{"compound": "tetragonal Zr2NSe", "space_group": "P4/mmm, #123", "method": "SevenNet-0 (machine-learned potential)", "enthalpy of formation [eV/atom]": -0.97}
{"compound": "trigonal Mg2SSe", "space_group": "P3m1, #156", "method": "MS2", "remark": "doubtful: it includes the strain energy of another functional's geometry", "enthalpy of formation [eV/atom]": -1.45}
{"compound": "hexagonal BiInS2", "space_group": "P-6m2, #187", "method": "r2SCAN meta-GGA", "enthalpy of formation [eV/atom]": -0.17}
{"compound": "hexagonal Zn2Th", "space_group": "P6/mmm, #191", "method": "DFT (PBEsol)", "enthalpy of formation [eV/atom]": -0.27}
{"compound": "Cd2TeSe", "space_group": "P4mm", "method": "r2SCAN+rVV10", "remark": "doubtful: it includes the strain energy of another functional's geometry", "enthalpy of formation [eV/atom]": -0.48}
{"compound": "tetragonal TiZnCu2S4", "space_group": "I-42m, #121", "method": "DFT (PBEsol)", "enthalpy of formation [eV/atom]": -0.77}
{"compound": "tetragonal Cu4SrBaO4", "space_group": "I-4m2, #119", "method": "DFT (PBEsol)", "enthalpy of formation [eV/atom]": -1.39}
{"compound": "K5NaSe3", "space_group": "P-62m", "method": "DFT-LDA", "enthalpy of formation [eV/atom]": -0.95}
{"compound": "tetragonal Ga5AsSb4", "space_group": "P4/mmm, #123", "method": "DFT-LDA", "enthalpy of formation [eV/atom]": 0.14}
{"compound": "hexagonal antiperovskite Ba3LiN", "method": "DFT (PBEsol)", "enthalpy of formation [eV/atom]": -0.35}
{"compound": "tetragonal Ti2NaCSb", "space_group": "P4/mmm, #123", "method": "MACE-MPA-0 (machine-learned potential)", "enthalpy of formation [eV/atom]": -0.17}
{"compound": "Mo2S3Se", "space_group": "P3m1", "method": "PBE+rVV10L", "enthalpy of formation [eV/atom]": -0.89}
{"compound": "hexagonal CuRu", "space_group": "P-6m2, #187", "method": "DFT-LDA", "enthalpy of formation [eV/atom]": 0.35}
{"compound": "MoBC", "space_group": "P-6m2", "method": "DFT-LDA", "enthalpy of formation [eV/atom]": 0.30}
{"compound": "KScF4", "space_group": "I-4m2", "method": "r2SCAN meta-GGA", "enthalpy of formation [eV/atom]": -3.71}
{"compound": "HfSn3S8", "space_group": "R-3m", "method": "r2SCAN meta-GGA", "remark": "doubtful: it includes the strain energy of another functional's geometry", "enthalpy of formation [eV/atom]": -0.79}
{"compound": "orthorhombic Hf3Zr3N8", "space_group": "Imm2, #44", "method": "optB88-vdW", "remark": "doubtful: it includes the strain energy of another functional's geometry", "enthalpy of formation [eV/atom]": -1.87}
{"compound": "orthorhombic Al3Ru2Nb3", "space_group": "Pmm2, #25", "method": "PET-OMat-S (machine-learned potential)", "enthalpy of formation [eV/atom]": -0.33}
{"compound": "orthorhombic GaIn2AsSb2", "space_group": "Imm2, #44", "method": "PET-OMat-S (machine-learned potential)", "enthalpy of formation [eV/atom]": -0.14}
{"compound": "trigonal InAsO4 (indium arsenate)", "space_group": "P3_121, #152", "method": "DFT (PBEsol)", "enthalpy of formation [eV/atom]": -1.32, "experimental value": "InAsO4 (phase not stated): formation enthalpy -233.8 kcal/mol (298 K)"}
{"compound": "hexagonal LiKSe2", "space_group": "P6_3/mmc, #194", "method": "SevenNet-0 (machine-learned potential)", "enthalpy of formation [eV/atom]": -0.89}
{"compound": "Ti2MnIr", "space_group": "P4/mmm", "method": "SevenNet-l3i5 (machine-learned potential)", "enthalpy of formation [eV/atom]": -0.67}
{"compound": "hexagonal Pb2Ru3La", "space_group": "P6/mmm, #191", "method": "PET-OMat-S (machine-learned potential)", "enthalpy of formation [eV/atom]": 0.22}
{"compound": "alpha-alumina", "space_group": "R-3c, #167", "method": "DFT (PBEsol)", "enthalpy of formation [eV/atom]": -3.15, "experimental value": "formation enthalpy -399.09 kcal/mol (corundum (α), 298 K)"}
{"compound": "rhombohedral RuV2IrO6", "space_group": "R3, #146", "method": "DFT (PBEsol)", "enthalpy of formation [eV/atom]": -1.52}
{"compound": "monoclinic Re2W2SSe7", "space_group": "Pm, #6", "method": "DFT-LDA", "remark": "doubtful: it includes the strain energy of another functional's geometry", "enthalpy of formation [eV/atom]": -0.42}
{"compound": "hexagonal WSTe", "space_group": "P6_3mc, #186", "method": "DFT (PBE)", "remark": "doubtful: it includes the strain energy of another functional's geometry", "enthalpy of formation [eV/atom]": -0.35}
{"compound": "orthorhombic Pt2LaKSb2", "space_group": "Pmm2, #25", "method": "PET-OMat-S (machine-learned potential)", "enthalpy of formation [eV/atom]": -0.74}
{"compound": "orthorhombic PtIrW2", "space_group": "Pmm2, #25", "method": "DFT (PBE)", "enthalpy of formation [eV/atom]": -0.28}
{"compound": "monoclinic Sn2Pb2Se3Te3", "space_group": "Cm, #8", "method": "DFT-LDA", "enthalpy of formation [eV/atom]": -0.25}
{"compound": "FeCuSi4", "space_group": "R-3m", "method": "DFT (PBEsol)", "remark": "doubtful: it includes the strain energy of another functional's geometry", "enthalpy of formation [eV/atom]": -0.22}
{"compound": "BaAl2HfO6", "space_group": "P4/mmm", "method": "DFT (PBEsol)", "enthalpy of formation [eV/atom]": -3.01}